Calculated properties

At the r2SCAN+SOC level, an I dopant on a Se site (site 1 of 2) in tantalum diselenide (Cm) (1 in 24) (remark: doubtful: it includes the strain energy of another functional's geometry) shows a ΔE$_{sub}$ of 0.2 eV. According to MACE-MPA-0 (machine-learned potential), Ag$_{12}$In$_{3}$Au (Fmm2) has a formation enthalpy of -0.1 eV atom⁻¹. According to r²SCAN, CsLiAg$_{2}$Br$_{4}$ (I222) has a formation enthalpy of -1.3 eV atom⁻¹. According to N12, Sn substituting for W (11-fold site) in WAl4 (Cm) (1 in 6) has a density of states within about 0.4 eV of the Fermi energy of 0.287 states/eV per atom. At the PET-OMat-S+D3(BJ) (machine-learned potential) level, Sn2PtS4Se2 (Cm) (remark: doubtful: it relaxed to a cell whose proportions differ from the given one's by over 8%) shows a formation enthalpy of -0.5 eV atom⁻¹. According to HSE, B substituting for C in Hf3CP (Cmcm) (1 in 6) (remark: doubtful: it includes the strain energy of another functional's geometry) has a ΔE$_{sub}$ of 0.9 eV. At the vdW-DF-C09 level, a neutral Ru vacancy (next to 6 Al and 2 Ga) in Ru$_{3}$GaAl$_{2}$ (Cmmm) (24-atom cell, from the pure elements) (remark: doubtful: it includes the strain energy of another functional's geometry) shows a formation energy E$_{f}$ of 1.6 eV. According to r2SCAN+SOC, a neutral In-on-Y antisite defect (next to 2 In, 3 Te and 10 Y) in Y$_{10}$In$_{3}$Te$_{3}$ (P-62m) (32-atom cell, from the pure elements) (remark: doubtful: it includes the strain energy of another functional's geometry) has a formation energy E$_{f}$ of 1.2 eV. At the vdW-DF2 level, W substituting for Mo (next to 4 Mo, 1 Ta and 3 Ti) in Ti3TaMo8 (Immm) (1 in 24) shows a ΔE$_{sub}$ of 0.1 eV. According to GGA-PBEsol, Al$_{3}$GaSe$_{2}$S$_{2}$Te$_{2}$ (P1) (remark: doubtful: two programs disagree under PBEsol) has a cell volume per atom of 26 Å³ per atom. According to EAM (force field), CoPt$_{3}$Cu$_{3}$ (R3m) has a c$_{44}$ of 45.78 GPa, an isotropic Poisson ratio (VRH) of 0.371, a longitudinal wave speed c$_{L}$ in a polycrystal of 3.999 km s⁻¹, a S-wave velocity of the polycrystalline material of 1.813 km s⁻¹ and an elastic Debye temperature θ$_{D}$ of 257.4 K. According to vdW-DF-cx, V2CS2 (R-3m) has a density of states within about 0.4 eV of the Fermi energy of 0.379 states/eV per atom. According to HSE12, the Ba$_{2}$Pt$_{4}$InSn (10-10) surface (P-3m1) (4.0 Å film) has an electron work function of 2.5 eV. According to GGA-PBEsol, the Ti$_{2}$CrIr (110) surface (Fm-3m) (6.4 Å film) has a density of states within about 0.2 eV of the Fermi energy of 1.087 states/eV per atom, a spin polarisation in the vicinity of the Fermi level of -22.38 % and a maximum site-projected spin moment of 2.589 μB. At the HSE level, a F dopant on an O site (next to 3 Bi) in MgBi$_{4}$O$_{8}$ (P-1) (12.5% F) shows a calculated width of the largest electronic gap close to E$_{F}$ of 2.449 eV and a calculated energy separation between the highest filled and lowest empty states of 0.000 eV. According to DFT-LDA, the antimony selenide (010) surface (P2$_{1}$/m) (4.0 Å film) (remark: doubtful: it includes the strain energy of another functional's geometry) has a surface energy per unit area of 0.3 J/m2. According to HSE, Hf$_{4}$Zr$_{2}$CN$_{5}$ (C2/m) (remark: doubtful: it includes the strain energy of another functional's geometry) has a formation enthalpy of -1.7 eV atom⁻¹. At the rev-vdW-DF2 level, Ge substituting for Al in Co3PtAl4 (P4/mmm) (1 in 16) (remark: doubtful: it includes the strain energy of another functional's geometry) shows a ΔE$_{sub}$ of 1.5 eV. At the r2SCAN+SOC level, a neutral Mo vacancy (next to 8 Mo) in VMo$_{8}$ (I4/mmm) (27-atom cell) shows a density of states within about 0.4 eV of the Fermi energy of 0.660 states/eV per atom. According to r2SCAN+rVV10, Hf3ZrO2 (C2/m) has a formation enthalpy of -2.0 eV atom⁻¹. According to r2SCAN+rVV10, a Ti dopant on a vanadium site in Mg$_{2}$VNi$_{9}$ (P4/mmm) (1 in 4) has a total magnetization of the cell of 9.872 μB and a maximum site-projected spin moment of 0.565 μB. According to HSE, a neutral Pb vacancy (site 1 of 4) in Pb$_{3}$SSe$_{2}$ (P-1) (24-atom cell) has a calculated width of the largest electronic gap close to E$_{F}$ of 0.919 eV and a calculated energy separation between the highest filled and lowest empty states of 0.000 eV. At the r²SCAN level, CaY$_{2}$O$_{4}$ (Cmcm) (remark: doubtful) shows a reciprocal of the direction-averaged inverse hole effective mass of 1.365 m_0. At the r²SCAN level, a nanosheet of Nb$_{2}$Mo$_{3}$Se$_{10}$ (Cm) (2 layers) shows a calculated electronic band gap of 0.0 eV.